At the r²SCAN level, a helium interstitial in Pt (platinum) [Fm-3m, #225] (alternative low-energy site, He coordinated by 6 Pt, 1.97 Å from the nearest ideal Pt position) (remark: run without spin, though r2SCAN would give the crystal moments) shows a vibrational energy ħω of He in the fixed host (lowest of three modes) of 72 meV, a vibrational energy ħω of He in the fixed host (middle of three modes) of 72 meV and a vibrational energy ħω of He in the fixed host (highest of three modes) of 72 meV.
At the r²SCAN level, He_i diffusion in W (tungsten) [Pm-3n, #223] (rate-limiting transition state for 3D diffusion, He adjacent to 5 W) shows a vibrational energy ħω of He in the fixed host (lower of two modes across the path) of 44 meV and a vibrational energy ħω of He in the fixed host (higher of two modes across the path) of 44 meV.
According to r²SCAN, He_i diffusion in AuAl2 (purple plague) [Fm-3m, #225] (He replacing Al by kick-out, maximum-energy transition state for long-range migration in all three dimensions, coordination of He: 1 Al + 1 Au, host Al shifted off lattice sites) has a vibrational energy ħω of He in the fixed host (lower of two modes across the path) of 53 meV and a vibrational energy ħω of He in the fixed host (higher of two modes across the path) of 77 meV.
At the r²SCAN level, a helium interstitial in Ru2Al3 [I4/mmm, #139] (lowest-energy site, He coordinated by 2 Ru) shows a vibrational energy ħω of He in the fixed host (lowest of three modes) of 40 meV, a vibrational energy ħω of He in the fixed host (middle of three modes) of 40 meV and a vibrational energy ħω of He in the fixed host (highest of three modes) of 119 meV.
According to r²SCAN, He trapped at a vacancy of Ni in Ni2Si [Pnma] (the lowest of the inequivalent Ni sites, He next to 5 Si and 8 Ni) has a vibrational energy ħω of He in the fixed host (lowest of three modes) of 65 meV, a vibrational energy ħω of He in the fixed host (middle of three modes) of 71 meV and a vibrational energy ħω of He in the fixed host (highest of three modes) of 78 meV.
According to r²SCAN, He at a vacancy trap on the Os sublattice of OsAl [Pm-3m, #221] (He with 8 Al and 6 Os neighbors) has a vibrational energy ħω of He in the fixed host (lowest of three modes) of 57 meV, a vibrational energy ħω of He in the fixed host (middle of three modes) of 57 meV and a vibrational energy ħω of He in the fixed host (highest of three modes) of 57 meV.